{"formula": "Ba₄SnP", "sg": "P4/mmm", "xc": "PET-MAD-S 1.6 (machine-learned potential)", "remark": "without LO-TO splitting", "maximum zone-center phonon frequency (no LO-TO splitting) [cm^-1]": 169}
{"formula": "YIrP₂", "sg": "I4̄m2", "case": "lattice fixed to that of YNiP₂", "xc": "PET-OMat-S (machine-learned potential)", "remark": "without LO-TO splitting", "maximum zone-center phonon frequency (no LO-TO splitting) [cm^-1]": 451}
{"formula": "Ti₆BAs₂", "sg": "P6̄2m", "xc": "MACE-MPA-0 (machine-learned potential)", "remark": "without LO-TO splitting", "maximum zone-center phonon frequency (no LO-TO splitting) [cm^-1]": 391}
{"formula": "Rb3AlH6", "sg": "Fm-3m", "xc": "GGA-PBEsol", "remark": "without LO-TO splitting", "maximum zone-center phonon frequency (no LO-TO splitting) [cm^-1]": 1551}